crystal  symmetry  case  theory  remark  result  experiment
HfNb3C4  Pm-3m  -  PBEsol  -  room-temperature resistivity 19.4 uOhm cm  -
Pd2Au  I4/mmm  -  r²SCAN  -  mean atomic volume 15.8 Å^3/atom  -
TiNbVBi  I4/mmm  -  HSE06  -  mean atomic volume 17.9 Å^3/atom  -
InBi  P4/nmm  -  HISS  -  DOS within ~0.2 eV of E_F 0.185 states/eV per atom  -
Al2B5N6P  R3m  under biaxial strain of -1.5% in the (0001) plane  TM  -  DOS within ~0.4 eV of E_F 0.045 states/eV per atom  -
Ge2Sn4SiC  Amm2  under uniaxial strain of -0.8% in the [100] direction  PET-MAD-S 1.6 (machine-learned potential)  without LO-TO splitting  highest Γ-point phonon frequency 513 cm-1  -
K2LaBiTe4  P2/m  -  PBEsol  -  heat of formation -1.01 eV atom⁻¹  -
MgLaNO  Pmc2_1  -  vdW-DF3-opt2  -  average electron effective mass 0.33 m_e  -
GaSb3STe5  R3m  at a pressure of 1 GPa  r2SCAN+rVV10  -  frequency of the lowest Γ-point optical mode (negative values denote imaginary frequencies) 18.39 cm-1  -
VWGe2Si2  C2/m  -  PBEsol  -  mean atomic volume 13.7 Å^3/atom  -
TaMn  Pm-3m  -  PET-OMat-S (machine-learned potential)  without LO-TO splitting  highest Γ-point phonon frequency 216 cm-1  -
Mg2Pd  I4/mcm  -  SevenNet-l3i5 (machine-learned potential)  -  arithmetic mean of the Voigt and Reuss shear moduli 13.41 GPa; Hill Young's modulus E_H 37.43 GPa; elastic tensor component C11 83.87 GPa; elastic tensor component C12 65.64 GPa; elastic tensor component C13 42.40 GPa; elastic tensor component C33 74.67 GPa  -
tetragonal scheelite BiVO4  -  +3% (110) biaxial strain, out-of-plane dimension fixed  r²SCAN  -  one-third of the trace of the high-frequency dielectric tensor 5.958; long-wavelength index of refraction (isotropic average) 2.441  unstrained BiVO4 (phase not stated): refractive index 2.45 (single crystal, at 670 nm, mean refractive index)
LaScRhSi2  I-4m2  -  PBEsol  -  room-temperature resistivity 60.5 uOhm cm  -
ScGaBi2S6  Pm  -  r²SCAN  -  low-frequency dielectric constant 41.3  -
CdYSn2  P4/mmm  -  PET-MAD-S 1.6 (machine-learned potential)  without LO-TO splitting  highest Γ-point phonon frequency 166 cm-1  -
InGa2S2Se  Cm  -  LDA  -  reciprocal of the direction-averaged inverse hole effective mass 0.658 m_e  -
AgCu3Pt2  P3m1  -  sX-LDA  -  DOS within ~0.2 eV of E_F 0.256 states/eV per atom  -
LaNi2Ga5  Immm  -  r²SCAN  -  density 7.469 g/cm3; avg. NN distance r_NN 2.446 Å; lattice constant a 4.022 Å; b 6.895 Å; cell length c 9.698 Å; mean bond length at the Ni site for 7-fold coordination 2.440 Å  -
Ba2SrSb2  P-3m1  -  r²SCAN  -  mean atomic volume 43.1 Å^3/atom  -
LiInAs  P-3m1  -  PBEsol  -  elastic tensor component C44 26.93 GPa; VRH Poisson's ratio 0.239; v_L (polycrystal) 4.091 km/s; shear sound speed (polycrystalline) 2.395 km/s; Debye temperature (elastic) 279.8 K  -
Y7InO12  Pm  -  PBEsol  -  average electron effective mass 0.83 m_e  -
NbTa3  Immm  at a pressure of 8 GPa  PBEsol  without LO-TO splitting  highest Γ-point phonon frequency 203 cm-1  -
MgHg3ZnTe5  R3m  under uniaxial strain of -1.2% in the [11-20] direction  HSE06  -  calculated energy band gap 0.50 eV  -